At the r²SCAN+D4 level, a nitrogen-on-arsenic substitution (N$_{\mathrm{As}}$) in chalcopyrite cadmium silicon arsenide in I$\bar{4}$2d (1 in 16) shows a calculated widest band gap in the vicinity of the Fermi level of 0.767 eV and a calculated energy gap between occupied and unoccupied states of 0.767 eV. In the lab, undoped CdSiAs2 (I-42d) shows a band gap of 1.52 eV. At the HSE06 level, a neutral vacant nickel site (Va$_{\mathrm{Ni}}$) in HNiOF in R3m (28-atom cell) shows a calculated widest band gap in the vicinity of the Fermi level of 3.452 eV, a calculated energy gap between occupied and unoccupied states of 0.479 eV, a net μ$_{spin}$ per cell of 10 μ_B and a maximum spin magnetic moment on a single atom of 1.677 μ_B.